Relaxed structures from a DFT study of interstitial Si near the interface of Si4O5N2 on Si(001)

They can include metastable forms and reference structures, such as a clean host or a free molecule. Learned potentials proposed many of the starting structures, and made any amorphous part.

A periodic cell (H6N22O54Si155, charge +4), relaxed in r2SCAN:
237
Lattice="11.5491 0 0 0 11.5491 0 -0.5436 -0.5228 28.8671" pbc="T T T"
O 10.917 7.285 0.164
O 0.394 11.343 0.335
O 3.313 11.332 0.371
Si 9.295 3.845 0.542
Si 10.293 11.419 0.474
Si 2.198 3.544 0.625
O 5.17 6.014 0.604
Si 4.595 7.53 0.638
Si 4.962 11.276 0.595
Si 5.202 3.266 0.781
Si 9.465 7.437 0.976
Si 2.286 7.573 0.981
Si 1.844 11.349 1.122
Si 9.557 1.791 1.806
O 5.568 8.082 1.831
Si 9.539 9.567 1.948
Si 5.484 5.222 2.035
Si 1.796 5.52 2.023
Si 5.504 1.47 2.153
Si 9.382 5.512 2.22
Si 1.833 1.837 2.251
Si 5.546 9.658 2.305
Si 1.813 9.385 2.377
Si 7.6 1.714 3.261
Si 11.345 1.853 3.399
Si 11.403 5.543 3.407
Si 7.403 5.586 3.409
Si 7.627 9.651 3.393
Si 3.649 5.529 3.489
Si 11.324 9.461 3.489
Si 3.703 1.713 3.62
Si 3.674 9.555 3.729
Si 7.501 3.642 4.731
Si 7.505 7.601 4.69
Si 7.593 -0.071 4.818
Si 11.365 7.49 4.79
Si 11.368 11.438 4.777
Si 3.7 3.675 4.921
Si 11.38 3.7 4.854
Si 3.709 7.488 4.861
Si 3.652 11.428 5.051
Si 9.419 3.684 6.146
Si 9.412 7.528 6.111
Si 9.482 -0.105 6.183
Si 1.747 3.669 6.226
Si 5.651 3.657 6.207
Si 1.739 7.527 6.161
Si 5.65 7.548 6.165
Si 1.667 11.431 6.241
Si 5.669 11.421 6.212
Si 5.648 5.62 7.531
Si 9.425 5.617 7.504
Si 1.721 9.464 7.516
Si 5.63 9.472 7.534
Si 9.457 9.474 7.481
Si 1.726 1.772 7.604
Si 5.63 1.758 7.587
Si 9.461 1.788 7.562
Si 1.745 5.621 7.556
Si 3.661 9.506 8.847
Si 3.684 1.747 8.903
Si 7.542 1.75 8.93
Si 11.366 1.773 8.945
Si 3.7 5.613 8.89
Si 7.544 5.608 8.914
Si 11.35 5.61 8.893
Si 7.553 9.495 8.883
Si 11.361 9.491 8.877
Si 3.682 3.667 10.242
Si 3.665 7.591 10.207
Si 7.613 7.569 10.215
Si 11.321 7.573 10.208
Si -0.175 -0.165 10.294
Si 3.665 -0.167 10.269
Si 7.542 -0.165 10.306
Si -0.18 3.69 10.277
Si 7.531 3.674 10.258
Si 5.574 -0.145 11.635
Si 1.77 3.638 11.61
Si 9.439 3.634 11.609
Si 5.599 3.652 11.599
Si 1.695 7.562 11.613
Si 9.474 7.6 11.643
Si 5.655 7.651 11.557
Si 9.464 -0.155 11.676
Si 1.764 -0.143 11.66
Si 5.584 5.646 12.848
Si 9.49 5.599 12.833
Si 5.581 1.753 13.023
Si 1.724 5.55 12.96
Si 1.739 1.76 13.064
Si 9.451 1.756 13.051
Si 3.711 7.619 13.073
Si 1.747 9.514 13.076
Si 9.448 9.499 13.067
Si 5.664 9.563 13.113
Si 7.547 5.78 14.07
Si -0.228 5.423 14.276
Si -0.186 1.699 14.45
Si 7.495 1.72 14.391
Si 3.678 1.808 14.423
Si 3.698 5.558 14.363
Si -0.181 9.415 14.431
Si 3.705 9.543 14.592
Si 7.583 9.637 14.55
Si 7.335 3.852 15.295
Si -0.133 7.354 15.538
Si 7.542 7.555 15.604
Si -0.183 -0.237 15.824
Si 3.614 3.725 15.84
Si 3.738 -0.022 15.895
Si -0.268 3.594 15.853
Si 3.738 7.455 15.923
Si 7.635 0 16.082
Si 9.067 3.853 16.778
Si 5.644 4.431 16.829
Si 9.489 7.077 16.808
H 1.694 1.673 17.032
Si 5.814 6.788 16.974
Si 1.653 6.868 16.961
Si 1.725 0.173 17.075
Si 1.682 4.354 17.11
Si 5.609 -0.036 17.363
N 9.293 5.422 17.422
Si 9.694 -0.044 17.512
O 8.304 2.746 17.782
O 1.372 7.86 18.229
O 5.367 10.101 18.21
O 6.064 3.954 18.363
N 9.779 7.627 18.427
O 10.263 1.118 18.537
N 5.663 1.348 18.454
O 6.304 6.965 18.515
O 9.469 10.218 18.461
Si 6.917 2.594 18.646
O 1.981 3.69 18.571
Si 9.708 5.996 18.973
Si 1.854 -0.06 19.417
Si 9.387 8.928 19.446
O 11.149 5.434 19.454
O 3.42 8.658 19.545
N 3.573 -0.109 19.617
Si 4.434 9.928 19.568
Si 1.813 8.37 19.708
Si 4.548 1.316 19.828
Si 7.143 7.05 19.918
N 1.054 1.476 19.975
N 7.799 8.654 20.025
Si 10.873 1.318 20.061
O 7.422 2.313 20.137
Si 1.93 3.027 20.068
N 8.487 5.908 20.133
N 1.194 9.983 20.078
N 3.495 2.519 20.59
O 1.363 7.09 20.673
O 7.562 -0.309 20.805
Si 0.449 5.692 20.83
O 10.379 9.012 20.771
O 5.418 9.693 20.821
O 10.598 -0.021 20.908
O 10.148 2.502 20.895
H 6.128 6.817 20.943
O 1.329 4.287 20.987
Si 7.022 9.74 21.087
Si -0.105 10.185 21.205
Si 7.063 1.172 21.266
N 5.38 1.153 21.369
Si 9.015 5.634 21.749
N 10.751 5.863 22.03
H 2.913 0.522 22.104
Si 3.893 1.612 22.104
O 8.621 4.146 22.236
Si 9.263 2.669 22.274
O 8.02 1.634 22.479
O 8.098 6.694 22.557
O 7.329 9.273 22.617
O 0.536 10.371 22.686
Si 7.233 7.815 23.325
O 5.644 7.434 23.365
O 10.207 2.452 23.555
O 3.955 2.052 23.671
H 1.258 4.715 23.747
Si 10.967 6.159 23.721
O 10.805 7.742 24.073
Si 1.012 10.889 24.175
H 7.072 4.376 24.33
N 0.869 5.461 24.311
O 3.226 8.104 24.342
O 2.525 -0.079 24.374
O 9.653 5.527 24.458
O 0.069 0.557 24.645
Si 4.704 7.519 24.678
Si 3.582 1.029 24.921
Si 10.498 1.673 24.933
N 7.84 7.741 24.927
N 0.879 9.487 25.141
N 7.11 4.946 25.164
Si 8.388 6.077 25.311
Si 10.908 8.754 25.341
O 4.92 0.268 25.428
O 4.595 6.034 25.369
O 9.791 9.915 25.422
Si 2.197 8.506 25.55
O 9.21 0.934 25.589
N 5.383 8.622 25.821
O 11.002 2.792 25.974
Si 1.354 5.556 25.96
Si 7.067 8.828 26.033
N 7.282 10.55 26.025
Si 5.731 5.152 26.147
O 3.029 1.932 26.15
O 1.816 7.08 26.23
Si 8.908 11.024 26.214
O 2.475 4.47 26.405
Si 5.95 -0.079 26.638
O 10.875 7.92 26.727
O 2.956 9.381 26.675
N 5.096 3.673 26.782
N 8.869 6.143 26.944
Si 3.405 3.283 26.984
N 0.013 5.26 27.016
Si 4.458 9.104 27.159
O 6.514 1.295 27.299
Si -0.396 3.624 27.332
O 6.282 6.028 27.418
Si 10.457 6.512 27.416
O 7.452 8.38 27.559
O 9.241 11.026 27.82
Si 6.09 2.753 27.885
Si 7.619 6.79 27.927
N 5.105 10.547 27.882
O 0.71 2.821 28.2
O 4.392 7.908 28.235
O 9.896 3.598 28.326
O 7.419 3.458 28.483
H 1.208 7.31 28.505
N 3.192 2.979 28.727

A periodic cell (H6N22O54Si155), relaxed in r2SCAN:
237
Lattice="11.5491 0 0 0 11.5491 0 -0.5436 -0.5228 28.8671" pbc="T T T"
O 10.907 7.301 0.168
O 0.377 11.343 0.275
O 3.283 11.316 0.289
Si 10.283 11.417 0.474
Si 2.19 3.553 0.635
Si 9.289 3.846 0.561
O 5.119 6.018 0.562
Si 4.547 7.531 0.626
Si 4.924 11.245 0.6
Si 5.196 3.277 0.814
Si 9.455 7.448 0.998
Si 2.248 7.589 0.99
Si 1.828 11.345 1.091
Si 9.535 1.783 1.783
O 5.522 8.064 1.818
Si 9.524 9.584 1.938
Si 5.448 5.238 2.01
Si 1.767 5.524 1.993
Si 5.457 1.443 2.108
Si 1.813 1.82 2.204
Si 9.35 5.516 2.216
Si 5.502 9.657 2.262
Si 1.792 9.421 2.355
Si 7.548 1.708 3.221
Si 11.325 1.851 3.379
Si 7.353 5.612 3.384
Si 11.378 5.555 3.404
Si 7.582 9.652 3.359
Si 3.621 5.556 3.477
Si 11.309 9.455 3.488
Si 3.669 1.716 3.603
Si 3.659 9.562 3.717
Si 7.436 3.64 4.669
Si 7.455 7.613 4.672
Si 7.539 -0.066 4.785
Si 11.335 3.693 4.824
Si 3.663 7.507 4.847
Si 11.318 7.496 4.784
Si 11.327 11.447 4.758
Si 3.66 3.679 4.881
Si 3.605 11.444 5.029
Si 9.338 3.687 6.082
Si 9.358 7.53 6.097
Si 9.429 -0.105 6.154
Si 1.704 3.67 6.195
Si 5.605 3.669 6.178
Si 1.697 7.528 6.156
Si 5.603 7.554 6.159
Si 1.629 11.432 6.229
Si 5.62 11.424 6.199
Si 9.382 1.808 7.511
Si 1.688 5.612 7.531
Si 5.603 5.619 7.517
Si 9.325 5.598 7.457
Si 1.664 9.469 7.504
Si 5.577 9.478 7.529
Si 9.383 9.481 7.466
Si 1.684 1.78 7.585
Si 5.59 1.772 7.564
Si 11.253 5.572 8.809
Si 3.605 9.487 8.842
Si 11.293 9.479 8.844
Si 3.649 1.762 8.892
Si 7.492 1.764 8.928
Si 11.288 1.808 8.88
Si 3.646 5.62 8.867
Si 7.479 5.634 8.923
Si 7.493 9.486 8.894
Si 11.192 7.513 10.11
Si 3.638 -0.164 10.245
Si 11.284 -0.125 10.203
Si 3.655 3.683 10.24
Si 3.565 7.576 10.209
Si 7.482 -0.162 10.31
Si 7.49 3.692 10.258
Si 11.331 3.697 10.255
Si 7.435 7.585 10.272
Si 1.672 -0.062 11.52
Si 1.531 7.491 11.452
Si 9.411 3.647 11.6
Si 1.736 3.676 11.608
Si 5.571 3.71 11.617
Si 9.384 7.592 11.598
Si 5.455 7.679 11.636
Si 9.43 -0.161 11.66
Si 5.524 -0.132 11.672
Si 1.464 9.501 12.669
Si 9.458 5.613 12.835
Si 1.71 5.618 12.931
Si 5.518 5.708 12.858
Si 1.729 1.766 13.027
Si 5.564 1.79 13.012
Si 9.445 1.755 13.032
Si 9.448 9.481 13.058
Si 5.709 9.566 13.134
Si 3.387 8.417 13.285
Si 7.504 5.762 14.05
Si -0.228 5.446 14.244
Si 3.669 5.819 14.303
Si -0.18 1.718 14.428
Si 7.498 1.716 14.368
Si 3.667 1.868 14.406
Si -0.147 9.419 14.362
Si 7.61 9.614 14.557
Si 4.183 9.51 15.078
Si 7.373 3.834 15.297
Si -0.053 7.375 15.517
Si 7.573 7.521 15.613
Si 3.634 3.868 15.718
Si -0.149 -0.239 15.784
Si -0.232 3.622 15.835
Si 3.77 0.068 15.919
Si 7.651 -0.003 16.065
Si 3.898 7.442 16.109
Si 9.113 3.864 16.77
Si 5.674 4.387 16.809
Si 9.554 7.092 16.78
Si 5.902 6.697 17.029
Si 1.74 6.9 16.968
Si 1.742 0.2 17.061
H 1.659 1.697 17.071
Si 1.747 4.381 17.075
Si 5.628 0.014 17.36
N 9.35 5.436 17.422
Si 9.724 -0.036 17.471
O 8.362 2.785 17.832
O 5.402 10.143 18.225
O 1.368 7.863 18.258
O 6.069 3.932 18.377
N 9.812 7.644 18.423
O 10.305 1.12 18.519
N 5.734 1.349 18.51
O 9.505 10.245 18.464
O 2.02 3.715 18.562
O 6.384 6.904 18.573
Si 6.966 2.612 18.666
Si 9.756 6.016 18.96
Si 1.884 -0.037 19.395
Si 9.424 8.947 19.428
O -0.356 5.464 19.47
N 3.601 -0.084 19.637
O 3.444 8.686 19.554
Si 4.464 9.955 19.562
Si 1.837 8.392 19.709
Si 4.591 1.333 19.837
Si 7.212 7.053 19.947
Si 10.906 1.335 20.034
N 1.085 1.502 19.977
Si 1.968 3.052 20.047
N 7.843 8.67 20.035
N 1.227 10.008 20.088
O 7.458 2.345 20.175
N 8.555 5.921 20.151
N 3.527 2.54 20.596
O 1.403 7.118 20.706
O 7.587 -0.295 20.832
Si 0.493 5.714 20.837
O 10.411 9.035 20.768
O 5.445 9.705 20.822
O 10.627 0.006 20.902
O 10.177 2.514 20.886
O 1.375 4.309 20.99
H 6.211 6.839 20.991
Si 7.049 9.748 21.086
Si -0.078 10.212 21.195
Si 7.087 1.19 21.28
N 5.406 1.172 21.396
Si 9.066 5.639 21.757
N 10.795 5.867 22.047
H 2.932 0.538 22.106
Si 3.909 1.631 22.104
O 8.665 4.153 22.248
Si 9.298 2.671 22.267
O 8.052 1.643 22.495
O 8.141 6.694 22.571
O 7.342 9.268 22.619
O 0.539 10.405 22.69
Si 7.253 7.809 23.324
O 5.664 7.419 23.362
O 10.248 2.442 23.545
O 3.956 2.073 23.672
Si 10.989 6.16 23.736
H 1.261 4.704 23.764
O 10.823 7.744 24.08
Si 1.02 10.905 24.183
H 7.097 4.37 24.334
N 0.886 5.459 24.323
O 3.237 8.083 24.324
O 2.531 -0.06 24.369
O 9.669 5.532 24.468
O 0.083 0.568 24.684
Si 4.719 7.505 24.675
Si 3.589 1.049 24.926
Si 10.5 1.68 24.944
N 7.852 7.744 24.926
N 0.889 9.489 25.128
N 7.124 4.947 25.164
Si 8.399 6.08 25.32
Si 10.915 8.763 25.346
O 4.923 0.278 25.419
O 4.61 6.019 25.357
O 9.798 9.925 25.409
Si 2.209 8.505 25.531
O 9.203 0.931 25.566
N 5.388 8.613 25.809
O 10.966 2.816 25.981
Si 1.362 5.557 25.978
Si 7.067 8.829 26.03
N 7.275 10.552 26.007
O 3.026 1.951 26.143
Si 5.741 5.138 26.155
O 1.818 7.088 26.218
Si 8.901 11.025 26.214
O 2.49 4.48 26.404
Si 5.939 -0.083 26.648
O 2.974 9.393 26.631
O 10.877 7.931 26.727
N 5.102 3.667 26.782
N 8.876 6.154 26.947
Si 3.407 3.289 27.015
N 0.014 5.271 27.018
Si 4.461 9.099 27.156
O 6.499 1.293 27.299
Si -0.396 3.633 27.353
O 6.295 6.032 27.405
Si 10.462 6.523 27.431
O 7.454 8.382 27.55
O 9.222 11.025 27.806
Si 6.084 2.75 27.916
Si 7.624 6.794 27.942
N 5.103 10.534 27.87
O 0.732 2.827 28.17
O 4.366 7.882 28.197
O 7.442 3.451 28.443
O 9.91 3.619 28.353
H 1.187 7.323 28.505
N 3.191 2.984 28.724

A periodic cell (H6N22O54Si155, charge +1, net moment 1 μB), relaxed in r2SCAN:
237
Lattice="11.5491 0 0 0 11.5491 0 -0.5436 -0.5228 28.8671" pbc="T T T"
O 10.913 7.294 0.162
O 0.397 11.346 0.29
O 3.307 11.322 0.317
Si 10.303 11.414 0.483
Si 2.199 3.558 0.644
Si 9.297 3.846 0.555
O 5.15 6.024 0.582
Si 4.572 7.534 0.642
Si 4.949 11.252 0.613
Si 5.2 3.282 0.813
Si 9.466 7.447 0.994
Si 2.271 7.587 0.998
Si 1.848 11.348 1.106
Si 9.559 1.787 1.786
O 5.545 8.066 1.839
Si 9.551 9.579 1.946
Si 5.472 5.234 2.023
Si 1.791 5.526 2.006
Si 5.487 1.455 2.121
Si 1.837 1.824 2.217
Si 9.375 5.515 2.216
Si 5.533 9.661 2.274
Si 1.817 9.419 2.364
Si 7.588 1.717 3.237
Si 11.347 1.854 3.384
Si 7.388 5.603 3.401
Si 11.4 5.556 3.408
Si 7.616 9.651 3.373
Si 3.646 5.557 3.489
Si 11.336 9.452 3.496
Si 3.696 1.72 3.612
Si 3.686 9.566 3.725
Si 7.497 3.643 4.706
Si 7.499 7.607 4.686
Si 7.585 -0.064 4.795
Si 11.369 3.695 4.829
Si 11.35 7.494 4.792
Si 11.356 11.448 4.759
Si 3.695 3.681 4.895
Si 3.696 7.51 4.854
Si 3.638 11.447 5.036
Si 9.409 3.696 6.137
Si 9.405 7.529 6.12
Si 1.658 -0.108 6.227
Si 9.475 -0.107 6.173
Si 1.733 3.662 6.203
Si 5.646 3.654 6.185
Si 1.731 7.527 6.163
Si 5.639 7.55 6.16
Si 5.661 11.433 6.195
Si 9.447 1.794 7.548
Si 1.715 5.609 7.536
Si 5.667 5.61 7.512
Si 9.415 5.623 7.517
Si 1.69 9.476 7.497
Si 5.633 9.484 7.512
Si 9.442 9.478 7.489
Si 1.717 1.776 7.597
Si 5.622 1.762 7.578
Si 3.69 5.506 8.825
Si 3.648 9.49 8.8
Si 3.674 1.729 8.899
Si 7.532 1.762 8.926
Si 11.354 1.788 8.936
Si 7.534 5.617 8.931
Si 11.345 5.622 8.911
Si 7.538 9.497 8.892
Si 11.354 9.498 8.884
Si 3.669 7.504 10.085
Si -0.187 7.594 10.239
Si 7.554 7.581 10.246
Si 7.533 -0.156 10.306
Si 11.35 -0.147 10.29
Si 3.68 3.632 10.26
Si -0.183 3.694 10.286
Si 7.521 3.677 10.268
Si 3.652 11.339 10.297
Si 9.432 3.645 11.613
Si 1.763 3.658 11.625
Si 5.598 3.667 11.62
Si 5.615 7.602 11.621
Si 9.467 7.605 11.63
Si 5.591 -0.158 11.668
Si 1.716 -0.134 11.686
Si 9.452 -0.143 11.685
Si 1.722 7.528 11.665
Si 3.673 9.111 11.862
Si 9.475 5.613 12.839
Si 5.522 5.657 12.868
Si 5.568 1.757 13.034
Si 1.754 5.567 12.98
Si 1.738 1.778 13.074
Si 9.442 1.769 13.061
Si 1.682 9.518 13.147
Si 9.437 9.502 13.069
Si 5.72 9.529 13.179
Si 7.514 5.787 14.044
Si -0.228 5.434 14.254
Si 3.685 5.677 14.325
Si 7.487 1.734 14.397
Si 3.673 1.82 14.445
Si -0.191 1.717 14.45
Si -0.248 9.416 14.488
Si 3.712 9.459 14.562
Si 7.636 9.658 14.609
Si 7.328 3.873 15.296
Si -0.137 7.341 15.555
Si 7.532 7.548 15.607
Si -0.195 -0.21 15.841
Si 3.744 -0.08 15.84
Si 3.609 3.811 15.764
Si -0.269 3.615 15.851
Si 3.728 7.467 15.896
Si 7.645 0.023 16.105
Si 9.062 3.861 16.768
Si 5.622 4.451 16.814
Si 9.478 7.073 16.801
Si 1.748 0.172 17.05
H 1.728 1.671 17.04
Si 5.784 6.805 16.967
Si 1.676 6.88 16.955
Si 1.699 4.37 17.086
Si 5.589 -0.031 17.34
N 9.282 5.423 17.436
Si 9.684 -0.018 17.52
O 8.294 2.757 17.785
O 1.364 7.857 18.241
O 5.366 10.116 18.222
N 5.65 1.353 18.45
O 6.043 3.962 18.358
N 9.769 7.634 18.428
O 6.287 6.98 18.519
O 9.482 10.239 18.478
O 10.246 1.138 18.563
Si 6.9 2.606 18.63
O 1.981 3.703 18.562
Si 9.701 6.006 18.971
Si 1.847 -0.052 19.391
Si 9.386 8.938 19.44
O 11.139 5.445 19.466
N 3.563 -0.101 19.627
O 3.414 8.67 19.566
Si 4.429 9.94 19.568
Si 1.806 8.379 19.706
Si 4.541 1.324 19.817
Si 7.137 7.063 19.906
N 1.05 1.488 19.974
N 7.797 8.668 20.025
Si 10.873 1.331 20.07
O 7.407 2.327 20.128
Si 1.927 3.04 20.05
N 8.481 5.921 20.138
N 1.185 9.993 20.073
N 3.489 2.53 20.587
O 1.357 7.103 20.688
O 7.558 -0.297 20.81
Si 0.445 5.702 20.832
O 10.373 9.026 20.776
O 5.413 9.705 20.826
O 10.601 -0.004 20.928
O 10.15 2.515 20.912
H 6.134 6.835 20.946
O 1.327 4.297 20.984
Si 7.018 9.749 21.084
Si -0.105 10.196 21.202
Si 7.052 1.187 21.255
N 5.371 1.161 21.364
Si 9.01 5.648 21.748
N 10.746 5.87 22.035
H 2.904 0.531 22.1
Si 3.884 1.62 22.096
O 8.614 4.16 22.239
Si 9.254 2.681 22.281
O 8.005 1.65 22.473
O 8.096 6.707 22.56
O 7.323 9.282 22.616
O 0.541 10.378 22.684
Si 7.229 7.826 23.328
O 5.642 7.439 23.366
O 10.188 2.461 23.568
O 3.949 2.06 23.662
Si 10.962 6.167 23.725
H 1.225 4.697 23.756
O 10.808 7.752 24.071
Si 1.011 10.899 24.176
H 7.074 4.384 24.332
N 0.864 5.465 24.309
O 3.226 8.102 24.334
O 2.521 -0.062 24.373
O 9.645 5.541 24.458
O 0.062 0.568 24.637
Si 4.705 7.52 24.684
Si 3.583 1.045 24.925
Si 10.491 1.68 24.947
N 7.837 7.754 24.927
N 0.878 9.494 25.136
N 7.107 4.957 25.164
Si 8.383 6.089 25.32
Si 10.906 8.763 25.343
O 4.919 0.278 25.422
O 4.597 6.034 25.366
O 9.789 9.925 25.417
Si 2.198 8.511 25.544
O 9.207 0.934 25.595
N 5.379 8.625 25.82
O 11 2.8 25.979
Si 1.351 5.557 25.964
Si 7.059 8.837 26.038
N 7.274 10.558 26.018
O 3.026 1.952 26.143
Si 5.729 5.151 26.159
O 1.809 7.085 26.214
Si 8.901 11.024 26.229
O 2.477 4.476 26.394
Si 5.938 -0.074 26.651
O 10.874 7.924 26.721
O 2.96 9.387 26.657
N 5.096 3.677 26.786
N 8.868 6.157 26.945
Si 3.403 3.293 27.01
N 0.008 5.266 27.01
Si 4.456 9.108 27.169
O 6.499 1.303 27.298
Si -0.392 3.628 27.348
O 6.288 6.04 27.411
Si 10.457 6.518 27.423
O 7.452 8.387 27.557
O 9.229 11.014 27.822
Si 6.083 2.759 27.914
Si 7.621 6.799 27.943
N 5.105 10.545 27.878
O 0.725 2.834 28.194
O 4.38 7.897 28.221
O 9.897 3.61 28.327
O 7.433 3.459 28.464
H 1.205 7.315 28.513
N 3.193 2.991 28.727

A periodic cell (H6N22O54Si155, charge +1, net moment 1 μB), relaxed in r2SCAN:
237
Lattice="11.5491 0 0 0 11.5491 0 -0.5436 -0.5228 28.8671" pbc="T T T"
O 10.914 7.297 0.161
O 3.306 11.325 0.308
O 0.397 11.351 0.286
Si 10.303 11.419 0.481
Si 2.2 3.56 0.641
Si 9.298 3.848 0.557
O 5.15 6.026 0.578
Si 4.572 7.537 0.637
Si 4.948 11.254 0.607
Si 5.201 3.285 0.812
Si 9.466 7.45 0.994
Si 2.272 7.59 0.993
Si 1.848 11.352 1.1
Si 9.56 1.789 1.79
O 5.544 8.07 1.835
Si 9.55 9.583 1.942
Si 5.472 5.238 2.02
Si 1.792 5.53 2.002
Si 5.485 1.456 2.117
Si 1.841 1.826 2.212
Si 9.375 5.518 2.217
Si 5.531 9.664 2.269
Si 1.819 9.423 2.358
Si 7.58 1.72 3.236
Si 11.355 1.857 3.383
Si 7.385 5.608 3.399
Si 11.403 5.56 3.406
Si 7.614 9.655 3.368
Si 3.647 5.562 3.486
Si 11.338 9.457 3.491
Si 3.697 1.724 3.611
Si 3.686 9.569 3.721
Si 7.488 3.647 4.703
Si 7.493 7.614 4.681
Si 7.576 -0.063 4.793
Si 11.379 3.699 4.828
Si 11.354 7.5 4.788
Si 11.365 11.45 4.756
Si 3.695 3.687 4.893
Si 3.695 7.515 4.853
Si 3.638 11.449 5.033
Si 9.409 3.691 6.117
Si 9.403 7.535 6.106
Si 1.664 -0.111 6.234
Si 9.475 -0.095 6.155
Si 1.74 3.677 6.21
Si 5.64 3.668 6.191
Si 1.731 7.534 6.164
Si 5.637 7.557 6.162
Si 5.654 11.428 6.202
Si 9.447 1.798 7.538
Si 1.733 5.624 7.546
Si 5.646 5.625 7.522
Si 9.413 5.617 7.486
Si 1.705 9.475 7.513
Si 5.616 9.481 7.53
Si 9.442 9.492 7.464
Si 1.718 1.783 7.594
Si 5.621 1.768 7.574
Si 3.645 9.51 8.85
Si 3.675 1.755 8.901
Si 7.534 1.763 8.918
Si 11.351 1.789 8.928
Si 3.689 5.604 8.878
Si 7.541 5.605 8.903
Si 11.336 5.609 8.881
Si 7.547 9.512 8.872
Si 11.344 9.51 8.866
Si 3.657 7.59 10.201
Si 7.625 7.577 10.188
Si 11.29 7.586 10.184
Si 3.653 -0.162 10.269
Si 7.529 -0.151 10.302
Si 11.352 -0.145 10.286
Si -0.189 3.697 10.277
Si 3.679 3.672 10.251
Si 7.522 3.68 10.259
Si 5.686 7.628 11.523
Si 1.744 -0.118 11.646
Si 5.563 -0.131 11.634
Si 9.43 3.645 11.608
Si 1.758 3.657 11.616
Si 5.598 3.681 11.611
Si 1.638 7.52 11.592
Si 9.464 7.605 11.642
Si 9.45 -0.145 11.677
Si 9.478 5.607 12.843
Si 5.559 5.685 12.842
Si 3.678 8.05 12.805
Si 5.567 1.769 13.018
Si 1.721 5.566 12.967
Si 1.739 9.538 13.041
Si 1.732 1.774 13.058
Si 9.438 1.767 13.053
Si 9.438 9.506 13.07
Si 5.65 9.57 13.087
Si 7.524 5.788 14.054
Si -0.233 5.425 14.267
Si 3.687 5.733 14.302
Si -0.193 1.713 14.443
Si 7.481 1.737 14.386
Si 3.667 1.857 14.42
Si -0.181 9.412 14.427
Si 7.569 9.639 14.554
Si 3.705 9.51 14.698
Si 7.324 3.869 15.296
Si -0.127 7.351 15.54
Si 7.523 7.553 15.607
Si 3.6 3.834 15.749
Si -0.191 -0.23 15.816
Si 3.735 0.011 15.872
Si -0.276 3.605 15.854
Si 3.73 7.466 15.977
Si 7.63 0.009 16.075
Si 9.061 3.866 16.767
Si 5.616 4.443 16.809
Si 9.483 7.088 16.793
H 1.674 1.687 17.044
Si 5.794 6.791 16.985
Si 1.657 6.868 16.976
Si 1.722 0.189 17.057
Si 1.691 4.364 17.086
Si 5.599 -0.022 17.345
N 9.289 5.434 17.425
Si 9.685 -0.029 17.498
O 8.299 2.767 17.795
O 5.359 10.118 18.208
O 1.338 7.857 18.252
O 6.034 3.957 18.355
N 9.772 7.64 18.424
O 10.252 1.129 18.542
N 5.662 1.351 18.46
O 6.306 6.963 18.529
O 9.471 10.24 18.469
Si 6.903 2.611 18.636
O 1.985 3.697 18.56
Si 9.708 6.011 18.963
Si 1.846 -0.048 19.395
Si 9.387 8.941 19.436
O 11.146 5.453 19.462
N 3.564 -0.099 19.622
O 3.41 8.672 19.552
Si 4.427 9.941 19.559
Si 1.802 8.381 19.709
Si 4.544 1.323 19.82
Si 7.149 7.06 19.916
N 1.048 1.489 19.974
N 7.801 8.668 20.026
Si 10.868 1.33 20.054
O 7.404 2.336 20.137
Si 1.928 3.04 20.05
N 8.494 5.922 20.137
N 1.188 9.997 20.077
N 3.489 2.529 20.587
O 1.364 7.105 20.695
O 7.555 -0.295 20.808
Si 0.449 5.705 20.831
O 10.375 9.028 20.771
O 5.412 9.703 20.814
O 10.596 -0.003 20.916
O 10.145 2.512 20.898
O 1.33 4.298 20.982
H 6.146 6.833 20.955
Si 7.017 9.75 21.081
Si -0.107 10.201 21.201
Si 7.052 1.189 21.258
N 5.371 1.159 21.368
Si 9.019 5.647 21.748
N 10.753 5.87 22.036
H 2.903 0.53 22.1
Si 3.882 1.62 22.097
O 8.62 4.159 22.237
Si 9.258 2.679 22.274
O 8.009 1.649 22.473
O 8.103 6.707 22.558
O 7.319 9.281 22.613
O 0.534 10.386 22.684
Si 7.232 7.824 23.325
O 5.645 7.435 23.363
O 10.196 2.458 23.559
O 3.946 2.063 23.662
Si 10.966 6.167 23.726
H 1.234 4.703 23.754
O 10.809 7.753 24.07
Si 1.012 10.902 24.176
H 7.079 4.383 24.332
N 0.867 5.465 24.309
O 3.228 8.101 24.331
O 2.522 -0.062 24.372
O 9.648 5.541 24.457
O 0.065 0.57 24.641
Si 4.707 7.519 24.682
Si 3.583 1.046 24.925
Si 10.492 1.683 24.943
N 7.84 7.755 24.924
N 0.881 9.495 25.132
N 7.11 4.958 25.162
Si 8.386 6.09 25.318
Si 10.908 8.765 25.342
O 4.921 0.281 25.419
O 4.599 6.034 25.365
O 9.792 9.927 25.416
Si 2.2 8.511 25.54
O 9.207 0.936 25.588
N 5.381 8.626 25.815
O 10.998 2.805 25.976
Si 1.354 5.558 25.964
Si 7.062 8.839 26.034
N 7.276 10.56 26.015
O 3.028 1.953 26.143
Si 5.732 5.151 26.157
O 1.812 7.087 26.213
Si 8.902 11.028 26.226
O 2.48 4.478 26.393
Si 5.94 -0.072 26.648
O 10.877 7.926 26.72
O 2.963 9.389 26.652
N 5.099 3.677 26.784
N 8.871 6.159 26.943
Si 3.405 3.295 27.009
N 0.01 5.268 27.01
Si 4.458 9.109 27.164
O 6.5 1.305 27.297
Si -0.391 3.63 27.346
O 6.291 6.041 27.408
Si 10.459 6.52 27.423
O 7.454 8.389 27.553
O 9.229 11.022 27.819
Si 6.085 2.76 27.914
Si 7.623 6.801 27.941
N 5.106 10.546 27.873
O 0.727 2.835 28.19
O 4.382 7.898 28.216
O 9.899 3.61 28.327
O 7.435 3.459 28.465
H 1.205 7.318 28.508
N 3.195 2.994 28.725
